Calculated properties

| formula | space group | case | theory | remark | result |
|---|---|---|---|---|---|
| RbCN | Pmmn, #59 | - | DD-PBE0 | - | calculated smallest direct gap 10.20 eV |
| AgTi₅ | P-6m2, #187 | - | r²SCAN | - | ρ 5.565 g cm⁻³; mean nearest-neighbor separation 2.832 angstrom; unit-cell edge length a 2.923 angstrom; lattice constant c 14.01 angstrom; mean distance between the silver site and the 12 closest atoms 2.935 angstrom |
| CsKRb2Te2 | P-3m1 | - | GGA-PBEsol | - | calculated band gap 1.56 eV |
| BaZn4La | F-43m | - | HSE06 | without LO-TO splitting | highest optical phonon frequency at Γ 130 cm-1 |
| CuZr2As3 | P-4m2 | - | N12 | - | formation energy -0.76 eV/atom |
| Ga₅Al₂As₄Sb₃ | R3m, #160 | -0.5% biaxial strain in the (10-10) plane | r²SCAN | - | lattice constant c 70.99 angstrom; ρ 5.011 g cm⁻³; mean nearest-neighbor separation 2.499 angstrom; smallest first-neighbour distance of aluminum 2.452 angstrom; longest Al–neighbour distance in the first coordination sphere 2.662 angstrom; strain perpendicular to the (10-10) plane 0.313 % |
| Pt₃TeSOSe₃ | Cm, #8 | - | rVV10 | - | V/N 20.9 Å3/atom |
| AgInSnS₄ | I-4, #82 | - | HSE06 | - | calculated smallest direct gap 2.281 eV |
| RuNiGaSi | Pmmm, #47 | on the lattice of RuNiGaAl | HSE06 | - | DOS near EF (about ±0.2 eV) 0.276 states/eV per atom; spin polarization near the Fermi level 34.89 %; maximum local spin moment 0.360 μB |
| Hf₆Sc₂In | Immm, #71 | - | MACE-MPA-0 (machine-learned potential) | - | vt (polycrystal) 2.013 km s⁻¹; Debye temperature ΘD from the average sound velocity 237.8 K |
| Al₂ZrN₂ | C2/m, #12 | - | r²SCAN+rVV10 | - | DOS near EF (about ±0.4 eV) 0.239 states/eV per atom |
| LaHTeSe | Pm, #6 | - | HSE06+D3 | - | ρ 5.323 g cm⁻³; mean nearest-neighbor separation 2.294 angstrom; unit-cell edge length a 6.031 angstrom; b-axis lattice constant 4.730 angstrom; lattice constant c 7.583 angstrom; β angle of the conventional unit cell 92.02 ° |